First-principles data

r²SCAN predicts that CoGe₃Y₂ (Cm) has a lightness (L*) of 77, an a* of 0.00, a b* coordinate in CIELAB colour space of 3 and a metric chroma C*ab of 3.

r²SCAN predicts that Sc2Mg2Ag2AuIn (P-4m2) has a lightness (L*) of 73, an a* of 6, a b* coordinate in CIELAB colour space of 10 and a metric chroma C*ab of 12.

r²SCAN predicts that AlMnNiTi (F4̄3m) has a lightness (L*) of 75, an a* of 12, a b* coordinate in CIELAB colour space of -1 and a metric chroma C*ab of 12.

r²SCAN predicts that CrGaMnPt (F4̄3m) has a lightness (L*) of 72, an a* of -2, a b* coordinate in CIELAB colour space of 4 and a metric chroma C*ab of 4.

r²SCAN predicts that Au₄Mg₃Zn₄ (Immm) has a lightness (L*) of 91, an a* of 2, a b* coordinate in CIELAB colour space of 1 and a metric chroma C*ab of 2.

r²SCAN predicts that LaAu5Zn (I-4m2) has a lightness (L*) of 82, an a* of 1, a b* coordinate in CIELAB colour space of 10 and a metric chroma C*ab of 10.

r²SCAN predicts that PdPtTaTi (P4mm) has a lightness (L*) of 79, an a* of -3, a b* coordinate in CIELAB colour space of 4 and a metric chroma C*ab of 4.

r²SCAN gives Ir₃Mg₂Si (Cmmm) a lightness (L*) of 74, an a* of 1, a b* coordinate in CIELAB colour space of 1 and a metric chroma C*ab of 2.